titanium mononitride in Fm-3m, cubic, ordered alloy formed by replacing 1 out of every 8 Ti atoms with V, neutral Ti7VN8 cell of symmetry Fm-3m, in tension along [100], other stresses relaxed
functional: DFT-r2SCAN
distance between the V-N neighbours that the load stretches most (at 12.5% tensile strain): 2.398 Å
distance between the V-N neighbours that the load stretches most (at 15% tensile strain): 2.456 Å
distance between the V-N neighbours that the load stretches most (at 17.5% tensile strain): 2.516 Å
distance between the V-N neighbours that the load stretches most (at 20% tensile strain): 2.578 Å